First-principles data

According to ωB97M-V//ωB97X-D3(BJ), gaseous GaMeF (name: fluoro(methyl)gallium) has a change in the cation's energy on relaxing from the neutral's geometry of -1.13 eV and a change in the anion's energy on relaxing from the neutral's geometry of -0.32 eV.
According to ωB97M-V//ωB97X-D3(BJ), gaseous PHEt (name: ethylhydridophosphorus) has a change in the cation's energy on relaxing from the neutral's geometry (the cation is rearranged) of -0.77 eV and a change in the anion's energy on relaxing from the neutral's geometry of -0.09 eV.
At the ωB97M-V//ωB97X-D3(BJ) level, gaseous Ta(NtBu) (name: (tert-butylimido)tantalum) (remark: a ground state's spin is unsure; spin-contaminated) shows a change in the cation's energy on relaxing from the neutral's geometry of -0.06 eV.
At the ωB97M-V//ωB97X-D3(BJ) level, gaseous Te(SH)2 (name: bis(sulfanyl)tellurium) shows a change in the cation's energy on relaxing from the neutral's geometry of -0.46 eV.
According to ωB97M-V//ωB97X-D3(BJ), gaseous Pd(allyl)(NH2) (name: (allyl)(amido)palladium) has a change in the cation's energy on relaxing from the neutral's geometry of -0.51 eV and a change in the anion's energy on relaxing from the neutral's geometry of -0.43 eV.
At the ωB97M-V//ωB97X-D3(BJ) level, gaseous TiCp(OH) (name: (cyclopentadienyl)(hydroxo)titanium) shows a change in the cation's energy on relaxing from the neutral's geometry of -0.12 eV.
At the ωB97M-V//ωB97X-D3(BJ) level, gaseous SnEt2Cl2 (name: dichlorodiethyltin) shows a change in the cation's energy on relaxing from the neutral's geometry of -0.68 eV.
According to ωB97M-V//ωB97X-D3(BJ), gaseous Pb(OH)3 (name: trihydroxolead) has a change in the cation's energy on relaxing from the neutral's geometry of -0.99 eV and a change in the anion's energy on relaxing from the neutral's geometry of -0.69 eV.
According to ωB97M-V//ωB97X-D3(BJ), gaseous PbCl4 (name: lead tetrachloride) has a change in the cation's energy on relaxing from the neutral's geometry of -0.99 eV and a change in the anion's energy on relaxing from the neutral's geometry of -0.94 eV.
According to ωB97M-V//ωB97X-D3(BJ), gaseous SnCl4(NH3) (name: amminetetrachlorotin) has a change in the cation's energy on relaxing from the neutral's geometry of -1.03 eV and a change in the anion's energy on relaxing from the neutral's geometry of -1.24 eV.
At the ωB97M-V//ωB97X-D3(BJ) level, gaseous Al(dmae) (name: (2-dimethylaminoethoxo)aluminium) shows a change in the cation's energy on relaxing from the neutral's geometry of -0.41 eV.
At the ωB97M-V//ωB97X-D3(BJ) level, gaseous SnH2(OMe)2 (name: dihydridodimethoxotin) shows a change in the cation's energy on relaxing from the neutral's geometry of -0.77 eV.
At the ωB97M-V//ωB97X-D3(BJ) level, gaseous SiMe3(nPr) (name: trimethyl(propyl)silane) shows a change in the cation's energy on relaxing from the neutral's geometry of -0.99 eV.
At the ωB97M-V//ωB97X-D3(BJ) level, gaseous Al(acac)2 (name: bis(acetylacetonato)aluminium) shows a change in the cation's energy on relaxing from the neutral's geometry of -0.42 eV.
At the ωB97M-V//ωB97X-D3(BJ) level, gaseous SiOFBr (name: bromofluorooxosilicon) shows a change in the cation's energy on relaxing from the neutral's geometry of -0.55 eV and a change in the anion's energy on relaxing from the neutral's geometry of -1.23 eV.
At the ωB97M-V//ωB97X-D3(BJ) level, gaseous MoO2Cl (name: chlorodioxomolybdenum) shows a change in the cation's energy on relaxing from the neutral's geometry of -0.32 eV.
At the ωB97M-V//ωB97X-D3(BJ) level, gaseous Ga(CH2Ph)Cl2 (name: (benzyl)dichlorogallium) shows a change in the cation's energy on relaxing from the neutral's geometry of -0.36 eV.
According to ωB97M-V//ωB97X-D3(BJ), gaseous Ru(CO)(NH3) (name: ammine(carbonyl)ruthenium) (remark: a ground state's spin is unsure) has a change in the cation's energy on relaxing from the neutral's geometry of -0.24 eV.
At the ωB97M-V//ωB97X-D3(BJ) level, gaseous MgBr(OH) (name: bromo(hydroxo)magnesium) shows a change in the cation's energy on relaxing from the neutral's geometry of -0.38 eV and a change in the anion's energy on relaxing from the neutral's geometry of -0.44 eV.
According to ωB97M-V//ωB97X-D3(BJ), gaseous CF3CH2CHF2 (name: 1,1,1,3,3-pentafluoropropane) (remark: the ion is at best metastable) has a change in the cation's energy on relaxing from the neutral's geometry of -0.86 eV.
At the ωB97M-V//ωB97X-D3(BJ) level, gaseous IrOCl4 (name: tetrachlorooxoiridium) (remark: spin-contaminated; lacks the spin-orbit correction) shows a change in the cation's energy on relaxing from the neutral's geometry (the cation is rearranged) of -0.58 eV.
At the ωB97M-V//ωB97X-D3(BJ) level, gaseous MoO2(acac)2 (name: bis(acetylacetonato)dioxomolybdenum) shows a change in the cation's energy on relaxing from the neutral's geometry of -0.65 eV and a change in the anion's energy on relaxing from the neutral's geometry of -0.69 eV.
According to ωB97M-V//ωB97X-D3(BJ), gaseous Ga(C5Me5)Me (name: methyl(pentamethylcyclopentadienyl)gallium) has a change in the cation's energy on relaxing from the neutral's geometry of -1.19 eV and a change in the anion's energy on relaxing from the neutral's geometry (the anion is rearranged) of -0.81 eV.
At the ωB97M-V//ωB97X-D3(BJ) level, gaseous IrMe3 (name: trimethyliridium) shows a change in the cation's energy on relaxing from the neutral's geometry of -0.08 eV.
According to ωB97M-V//ωB97X-D3(BJ), gaseous TiCl3(SMe) (name: trichloro(methanethiolato)titanium) has a change in the cation's energy on relaxing from the neutral's geometry of -0.48 eV and a change in the anion's energy on relaxing from the neutral's geometry of -0.49 eV.
At the ωB97M-V//ωB97X-D3(BJ) level, gaseous SiCl (name: chlorosilylidyne radical) shows a change in the cation's energy on relaxing from the neutral's geometry of -0.13 eV and a change in the anion's energy on relaxing from the neutral's geometry of -0.16 eV.
At the ωB97M-V//ωB97X-D3(BJ) level, gaseous B(CF3)2 (name: bis(trifluoromethyl)boron) shows a change in the cation's energy on relaxing from the neutral's geometry (the cation is rearranged) of -4.90 eV.
According to ωB97M-V//ωB97X-D3(BJ), gaseous SF5 (name: sulfur pentafluoride) has a change in the cation's energy on relaxing from the neutral's geometry of -1.96 eV and a change in the anion's energy on relaxing from the neutral's geometry of -1.57 eV.
According to ωB97M-V//ωB97X-D3(BJ), gaseous CoF(CO)3 (name: tricarbonylfluorocobalt) (remark: a ground state's spin is unsure) has a change in the cation's energy on relaxing from the neutral's geometry of -0.71 eV.
According to ωB97M-V//ωB97X-D3(BJ), gaseous LaCl3(NCMe) (name: (acetonitrile)trichlorolanthanum) has a change in the cation's energy on relaxing from the neutral's geometry of -1.17 eV and a change in the anion's energy on relaxing from the neutral's geometry of -0.93 eV.
At the ωB97M-V//ωB97X-D3(BJ) level, gaseous TaOBr2 (name: dibromooxotantalum) shows a change in the cation's energy on relaxing from the neutral's geometry of -0.41 eV and a change in the anion's energy on relaxing from the neutral's geometry of -0.05 eV.
According to ωB97M-V//ωB97X-D3(BJ), gaseous GeH3(SiH3) (name: (silyl)germane) has a change in the cation's energy on relaxing from the neutral's geometry of -0.98 eV.